{"formula": "orthorhombic strontium aluminum gallium germanide (Sr2AlGaGe2)", "sg": "Pmm2, no. 25", "xc": "PBEsol+D3(BJ)", "remark": "doubtful: it includes the strain energy of another functional's geometry", "excess enthalpy over a mechanical mixture of P-6m2 SrAlGe and P-6m2 SrGaGe [meV atom⁻¹]": 0.945}